DFT results

[ωB97X-D3(BJ)] gaseous SO2Br⁺, singlet, rearranged, cation of: bromodioxosulfur: Hirshfeld charge on the S atom = 0.75 e, least positive Hirshfeld charge on one O atom = -0.07 e, most positive Hirshfeld charge on one O atom = -0.06 e, Hirshfeld charge on the Br atom = 0.38 e
[ωB97X-D3(BJ)] gaseous SO2Br⁻, singlet, anion of: bromodioxosulfur: Hirshfeld charge on the S atom = 0.31 e, Hirshfeld charge on each O atom = -0.36 e, Hirshfeld charge on the Br atom = -0.58 e
[ωB97X-D3(BJ)] gaseous SOBr⁻, triplet, anion of: bromooxosulfur (remark: a ground state's spin is unsure): Hirshfeld charge on the S atom = 0.12 e, Hirshfeld charge on the O atom = -0.30 e, Hirshfeld charge on the Br atom = -0.82 e, Hirshfeld spin population on the S atom = 1.30, Hirshfeld spin population on the O atom = 0.66, Hirshfeld spin population on the Br atom = 0.04
[ωB97X-D3(BJ)] gaseous SO2H2⁻, doublet, anion of: dihydridodioxosulfur (remark: the ion is at best metastable): Hirshfeld charge on the S atom = 0.15 e, Hirshfeld charge on each O atom = -0.48 e, Hirshfeld charge on each H atom = -0.10 e, Hirshfeld spin population on the S atom = 0.43, Hirshfeld spin population on each O atom = 0.04, Hirshfeld spin population on each H atom = 0.25